Simulation summary

1. c-In2O3, Bi on the In site, charge +1, spin 1/2, on the In site with 6 O at a mean 2.19 Å, about C2 symmetry, nucleus: In with 6 O at 2.11 to 2.26 Å, 3.44 Å from the atom with the most spin, mean of 2 alike: PBEsol on HSE06 geometries (remark: the isotropic part lacks core polarization) isotropic hyperfine coupling constant a_iso for ¹¹⁵In 4.14 MHz, ¹¹⁵In anisotropic HF coupling A_aniso (A∥ = A_iso + 2A_aniso) -0.44 MHz